Ge, substitutional Mg atom, at the measured lattice, charge -1, spin 1/2, about Cs symmetry, nucleus: Ge with 4 Ge at 2.45 Å, 3.89 Å from the atom with the most spin / HSE06 (remark: not fully relaxed; probably depends on the cell's size; sensitive to the k-mesh; the isotropic part lacks core polarization) / ⁷³Ge Fermi contact hyperfine interaction: -2.84 MHz / anisotropic ⁷³Ge hyperfine coupling constant b (A∥ = a + 2b): -1.95 MHz